First-principles data

crystal & symmetry & system & functional & remark & result \\
\hline
Ti$_{3}$Mo$_{2}$Al$_{2}$C$_{3}$ & R3m, #160 & neutral missing Al atom (next to 6 Al and 6 Ti), 40-atom cell, from the pure elements & r2SCAN & - & formation energy 3.18 eV \\
Ga$_{4}$Al$_{2}$AsSb$_{5}$ & C2, #5 & (100)-oriented surface, 19.2 Å film & r2SCAN & - & electron affinity (EA) 4.11 eV \\
ZnIn$_{6}$GeN$_{8}$ & Pm, #6 & substitutional Al impurity at the In site (site 6 of 6), 1 in 12 & vdW-DF3-opt2 & doubtful: it includes the strain energy of another functional's geometry & substitution energy E$_{sub}$ -2.89 eV \\
TiW2 & Fd-3m & neutral W vacancy, 24-atom cell, Ti-rich & mBEEF & doubtful: it includes the strain energy of another functional's geometry & formation energy 3.80 eV \\
PdCu3 & I4/mmm & (100) surface, 7.4 Å film & HISS+SOC & doubtful: it includes the strain energy of another functional's geometry & specific surface energy 1.41 J/m² \\
Hf$_{2}$Zr$_{4}$Nb$_{2}$CN$_{7}$ & C2/m, #12 & middle pair & r2SCAN+D3(BJ)-ATM & - & average DOS within approximately ±0.4 eV of the Fermi level 0.344 states/eV per atom; pair interaction energy (negative = attractive) 0.099 eV \\
Ca$_{2}$Pt$_{3}$AgGe$_{4}$ & P$\bar{4}$m2, #115 & neutral Pt-on-Ge antisite defect (site 1 of 3), 30-atom cell, from the pure elements & r2SCAN+SOC & - & formation energy 0.51 eV \\
Hf$_{5}$NbN$_{6}$ & R32, #155 & - & optB88-vdW & - & average DOS within approximately ±0.4 eV of the Fermi level 0.289 states/eV per atom \\
Te$_{2}$Se & R3m, #160 & 2D sheet, 2 layers & vdW-DF-C09 & - & energy of cleavage 0.48 J/m² \\
Pd$_{6}$AgBi & P4/mmm, #123 & neutral Ag self-interstitial, 32-atom cell & HISS & - & average DOS within approximately ±0.4 eV of the Fermi level 0.350 states/eV per atom \\
In$_{2}$GaF$_{6}$ & C2/m, #12 & - & PET-MAD-S 1.6 (machine-learned potential) & - & mean atomic volume 14.4 Å3/atom \\
Sb$_{2}$Ga$_{2}$STe$_{5}$ & Cm, #8 & - & rev-vdW-DF2 & - & mean atomic volume 29.0 Å3/atom \\